Computed values

r²SCAN+rVV10 with HSE06 band edges gives a Ta interstitial defect in ordered Mg₀.₅Zn₀.₅Se (#115) (ordered alloy) (remark: a lower state may be missing) a zero-phonon line for hole capture in charge state +1 of 2.03 eV, a relaxation energy E_rel (hole capture, initial charge +1) of 0.64 eV, an average phonon energy for hole capture in charge state +1 of 18 meV, a S (Huang–Rhys, lower bound) for h⁺ capture at q = +1 of 35.2, a classical activation barrier to radiationless hole capture at a centre of charge +1 of 0.75 eV and a PL FWHM (300 K, hole capture, initial charge +1) of 0.44 eV.
DD-RSH-CAM gives a Pd interstitial defect in ordered Ga₀.₁₂₅Al₀.₈₇₅N (#8) (ordered alloy) (remark: a lower state may be missing; not converged with the cell's size; this method missed its lab check on levels) a zero-phonon energy for electron capture at a centre of charge +1 of 3.59 eV, a lattice relaxation energy for electron capture by the +1 charge state of 0.84 eV, a peak emission energy Eem for electron capture at charge +1 (if radiative) of 2.75 eV and an emission FWHM at 300 K for electron capture in charge state +1 of 0.62 eV.
r²SCAN with HSE06 band edges predicts that Co on Al's site in InAl3As4 (P-43m) (an ordered alloy) (remark: this method missed its lab check on levels) has a zero-phonon energy for electron capture at a centre of charge 0 of 1.61 eV, a lattice relaxation energy for electron capture by the 0 charge state of 0.21 eV, an average phonon energy ⟨ħω⟩ for electron trapping at a defect of charge 0 of 27 meV, a lower-bound estimate of the Huang–Rhys parameter S for electron trapping in charge state 0 of 7.9, a classical barrier for electron capture by multiphonon emission at a center of charge 0 of 2.30 eV and an emission FWHM at 300 K for electron capture in charge state 0 of 0.26 eV.
DD-RSH-CAM gives Au on Cd's site in zinc-blende CdS (F-43m) (remark: this method missed its lab check on levels) a zero-phonon energy for electron capture at a centre of charge 0 of 1.46 eV, a lattice relaxation energy for electron capture by the 0 charge state of 0.43 eV, an average phonon energy ⟨ħω⟩ for electron trapping at a defect of charge 0 of 27 meV, a classical barrier for electron capture by multiphonon emission at a center of charge 0 of 0.62 eV, a peak emission energy Eem for electron capture at charge 0 (if radiative) of 1.03 eV and an emission FWHM at 300 K for electron capture in charge state 0 of 0.37 eV.
r²SCAN with HSE06 band edges predicts that an Au interstitial defect in bromellite (BeO) (remark: a lower state may be missing; the carriers may be the host's own; the guest may have taken a host atom's site) has a zero-phonon line for hole capture in charge state -1 of 5.93 eV, a relaxation energy E_rel (hole capture, initial charge -1) of 2.62 eV, an average phonon energy for hole capture in charge state -1 of 57 meV, a classical activation barrier to radiationless hole capture at a centre of charge -1 of 1.04 eV and a PL FWHM (300 K, hole capture, initial charge -1) of 1.02 eV.
DD-RSH-CAM gives Si-site Ir in Si₂CN₄ (#41) a zero-phonon energy for electron capture at a centre of charge 0 of 4.10 eV, a lattice relaxation energy for electron capture by the 0 charge state of 0.95 eV, an average phonon energy ⟨ħω⟩ for electron trapping at a defect of charge 0 of 107 meV, a classical barrier for electron capture by multiphonon emission at a center of charge 0 of 2.60 eV, a peak emission energy Eem for electron capture at charge 0 (if radiative) of 3.15 eV and an emission FWHM at 300 K for electron capture in charge state 0 of 0.76 eV.
r²SCAN with HSE06 band edges gives Al-site Pd in yttrium aluminum garnet (Y₃Al₅O₁₂) (16a site, CN = 6 (O), d_avg = 1.92 Å) a zero-phonon energy for electron capture at a centre of charge +1 of 3.21 eV, a lattice relaxation energy for electron capture by the +1 charge state of 1.27 eV, an average phonon energy ⟨ħω⟩ for electron trapping at a defect of charge +1 of 70 meV, a lower-bound estimate of the Huang–Rhys parameter S for electron trapping in charge state +1 of 18.1, a classical barrier for electron capture by multiphonon emission at a center of charge +1 of 0.75 eV and an emission FWHM at 300 K for electron capture in charge state +1 of 0.75 eV.
r²SCAN with HSE06 band edges gives a W interstitial defect in ordered Ga₀.₇₅Al₀.₂₅P (#215) (ordered alloy) (remark: a lower state may be missing) a zero-phonon energy for electron capture at a centre of charge +1 of 1.18 eV, a lattice relaxation energy for electron capture by the +1 charge state of 0.14 eV, an average phonon energy ⟨ħω⟩ for electron trapping at a defect of charge +1 of 33 meV, a lower-bound estimate of the Huang–Rhys parameter S for electron trapping in charge state +1 of 4.1, a classical barrier for electron capture by multiphonon emission at a center of charge +1 of 2.01 eV and an emission FWHM at 300 K for electron capture in charge state +1 of 0.21 eV.
r²SCAN+rVV10 with HSE06 band edges gives a Fe interstitial defect in hexagonal CdSe (remark: a lower state may be missing) a zero-phonon line for hole capture in charge state +1 of 1.02 eV, a relaxation energy E_rel (hole capture, initial charge +1) of 0.40 eV, an average phonon energy for hole capture in charge state +1 of 18 meV, a S (Huang–Rhys, lower bound) for h⁺ capture at q = +1 of 22.0, a classical activation barrier to radiationless hole capture at a centre of charge +1 of 0.24 eV and a PL FWHM (300 K, hole capture, initial charge +1) of 0.34 eV.
hybrid DFT (HSE06) gives Al-site Mn in ordered AlSb₀.₅As₀.₅ (#115) (ordered alloy) (remark: this method missed its lab check on levels) a zero-phonon energy for electron capture at a centre of charge 0 of 0.96 eV, a lattice relaxation energy for electron capture by the 0 charge state of 0.17 eV, an average phonon energy ⟨ħω⟩ for electron trapping at a defect of charge 0 of 35 meV, a lower-bound estimate of the Huang–Rhys parameter S for electron trapping in charge state 0 of 4.9, a classical barrier for electron capture by multiphonon emission at a center of charge 0 of 0.89 eV and a peak emission energy Eem for electron capture at charge 0 (if radiative) of 0.79 eV.
r²SCAN with HSE06 band edges gives interstitial Ni in MgZnO2 (Pmc21) (an ordered alloy) (remark: a lower state may be missing; an unsure finite-size correction) a zero-phonon line for hole capture in charge state +1 of 2.43 eV, a relaxation energy E_rel (hole capture, initial charge +1) of 1.86 eV and a classical activation barrier to radiationless hole capture at a centre of charge +1 of 0.04 eV.
r²SCAN with HSE06 band edges predicts that Al-site Co in ordered AlSb₀.₁₂₅As₀.₈₇₅ (#216) (ordered alloy, 16e site, first shell of 3 As and 1 Sb atoms, mean neighbour distance 2.49 Å) (remark: this method missed its lab check on levels) has a zero-phonon energy for electron capture at a centre of charge 0 of 0.89 eV, a lattice relaxation energy for electron capture by the 0 charge state of 0.15 eV, an average phonon energy ⟨ħω⟩ for electron trapping at a defect of charge 0 of 37 meV, a lower-bound estimate of the Huang–Rhys parameter S for electron trapping in charge state 0 of 4.1, a classical barrier for electron capture by multiphonon emission at a center of charge 0 of 0.91 eV and an emission FWHM at 300 K for electron capture in charge state 0 of 0.22 eV.